Calculated properties

With r²SCAN + spin-orbit coupling, we obtain for electron carriers in orthorhombic Zn3O(SO4)2 (zinc oxysulfate) (Cmcm) a thermoelectric power (TEP) at 900 K with doping of 1e+18 per cubic centimetre of -535 uV/K, a thermoelectric power (TEP) at 900 K with doping of 1e+19 per cubic centimetre of -338 uV/K and a thermoelectric power (TEP) at 900 K with doping of 1e+20 per cubic centimetre of -156 uV/K.

With r²SCAN + spin-orbit coupling, we obtain for electron carriers in orthorhombic Al2Sr3N4 (Pnna) a thermoelectric power (TEP) at 900 K with doping of 1e+18 per cubic centimetre of -515 uV/K, a thermoelectric power (TEP) at 900 K with doping of 1e+19 per cubic centimetre of -319 uV/K and a thermoelectric power (TEP) at 900 K with doping of 1e+20 per cubic centimetre of -143 uV/K.

With r²SCAN + spin-orbit coupling, we obtain for holes in Cd5TeS4 (I-4m2) (remark: The undoped crystal's own electrons and holes change the coefficient by 10 μV/K or more up to 10¹⁸ per cm³ at 900 K, and the second set's often at heavier doping and lower temperature too. Those values hang on the gap, and on giving electrons and holes the same relaxation time. r2SCAN usually makes a gap too narrow. HSE06 gives these bands a gap of 1.21 eV) a thermoelectric power (TEP) at 900 K with doping of 1e+18 per cubic centimetre of 428 uV/K, a thermoelectric power (TEP) at 900 K with doping of 1e+19 per cubic centimetre of 508 uV/K, a thermoelectric power (TEP) at 900 K with doping of 1e+20 per cubic centimetre of 316 uV/K and a thermoelectric power (TEP) at 900 K with doping of 1e+21 per cubic centimetre of 116 uV/K.

With HSE06 + spin-orbit coupling, we obtain for electron carriers in monoclinic CuGe2P3 (Cc) a thermoelectric power (TEP) at 900 K with doping of 1e+18 per cubic centimetre of -286 uV/K, a thermoelectric power (TEP) at 900 K with doping of 1e+19 per cubic centimetre of -348 uV/K, a thermoelectric power (TEP) at 900 K with doping of 1e+20 per cubic centimetre of -190 uV/K and a thermoelectric power (TEP) at 900 K with doping of 1e+21 per cubic centimetre of -108 uV/K.

Calculations on electron carriers in tetragonal barium peroxide (I4/mmm) with HSE06 + spin-orbit coupling yield a thermoelectric power (TEP) at 900 K with doping of 1e+18 per cubic centimetre of -580 uV/K, a thermoelectric power (TEP) at 900 K with doping of 1e+19 per cubic centimetre of -382 uV/K and a thermoelectric power (TEP) at 900 K with doping of 1e+20 per cubic centimetre of -194 uV/K.

With HSE06 + spin-orbit coupling, we obtain for free holes in cubic Zn3CdTe4 (P-43m) a thermoelectric power (TEP) at 900 K with doping of 1e+18 per cubic centimetre of 613 uV/K, a thermoelectric power (TEP) at 900 K with doping of 1e+19 per cubic centimetre of 416 uV/K, a thermoelectric power (TEP) at 900 K with doping of 1e+20 per cubic centimetre of 226 uV/K and a thermoelectric power (TEP) at 900 K with doping of 1e+21 per cubic centimetre of 87 uV/K.

Calculations on electrons in MgCd4Te5 (I-4m2) with HSE06 + spin-orbit coupling yield a thermoelectric power (TEP) at 900 K with doping of 1e+18 per cubic centimetre of -372 uV/K, a thermoelectric power (TEP) at 900 K with doping of 1e+19 per cubic centimetre of -187 uV/K and a thermoelectric power (TEP) at 900 K with doping of 1e+20 per cubic centimetre of -60 uV/K.

Calculations on electron carriers in monoclinic RuFeP4 (P2/m) with r²SCAN + spin-orbit coupling (remark: The undoped crystal's own electrons and holes change the coefficient by 10 μV/K or more up to 10¹⁹ per cm³ at 600 K and up to 10²⁰ at 900 K, and the second set's often at heavier doping and lower temperature too. Those values, of which some even have their sign reversed, hang on the gap, and on giving electrons and holes the same relaxation time. r2SCAN usually makes a gap too narrow. HSE06 gives these bands a gap of 1.11 eV) yield a thermoelectric power (TEP) at 900 K with doping of 1e+18 per cubic centimetre of 54 uV/K, a thermoelectric power (TEP) at 900 K with doping of 1e+19 per cubic centimetre of -17 uV/K, a thermoelectric power (TEP) at 900 K with doping of 1e+20 per cubic centimetre of -296 uV/K and a thermoelectric power (TEP) at 900 K with doping of 1e+21 per cubic centimetre of -180 uV/K.

With r²SCAN + spin-orbit coupling, we obtain for free holes in triclinic Ag2BaGeTe3S (P1) (remark: The undoped crystal's own electrons and holes change the coefficient by 10 μV/K or more up to 10¹⁹ per cm³ at 600 K and up to 10¹⁹ at 900 K, and the second set's often at heavier doping and lower temperature too. Those values, of which some even have their sign reversed, hang on the gap, and on giving electrons and holes the same relaxation time. r2SCAN usually makes a gap too narrow. HSE06 gives these bands a gap of 0.65 eV) a thermoelectric power (TEP) at 900 K with doping of 1e+18 per cubic centimetre of -9 uV/K, a thermoelectric power (TEP) at 900 K with doping of 1e+19 per cubic centimetre of 101 uV/K, a thermoelectric power (TEP) at 900 K with doping of 1e+20 per cubic centimetre of 184 uV/K and a thermoelectric power (TEP) at 900 K with doping of 1e+21 per cubic centimetre of 71 uV/K.

With r²SCAN + spin-orbit coupling, we obtain for free holes in trigonal Nd2O2(CN2) (neodymium dioxymonocyanamide) (P-3m1) a thermoelectric power (TEP) at 900 K with doping of 1e+18 per cubic centimetre of 858 uV/K, a thermoelectric power (TEP) at 900 K with doping of 1e+19 per cubic centimetre of 660 uV/K, a thermoelectric power (TEP) at 900 K with doping of 1e+20 per cubic centimetre of 461 uV/K and a thermoelectric power (TEP) at 900 K with doping of 1e+21 per cubic centimetre of 264 uV/K.

With HSE06 + spin-orbit coupling, we obtain for free holes in layered perovskite Ti3La2Na2O10 a thermoelectric power (TEP) at 900 K with doping of 1e+18 per cubic centimetre of 854 uV/K, a thermoelectric power (TEP) at 900 K with doping of 1e+19 per cubic centimetre of 656 uV/K, a thermoelectric power (TEP) at 900 K with doping of 1e+20 per cubic centimetre of 457 uV/K and a thermoelectric power (TEP) at 900 K with doping of 1e+21 per cubic centimetre of 259 uV/K.

Calculations on free holes in tetragonal Sc2P3N7 (P-421m) with r²SCAN + spin-orbit coupling yield a thermoelectric power (TEP) at 900 K with doping of 1e+18 per cubic centimetre of 792 uV/K, a thermoelectric power (TEP) at 900 K with doping of 1e+19 per cubic centimetre of 594 uV/K, a thermoelectric power (TEP) at 900 K with doping of 1e+20 per cubic centimetre of 396 uV/K and a thermoelectric power (TEP) at 900 K with doping of 1e+21 per cubic centimetre of 206 uV/K.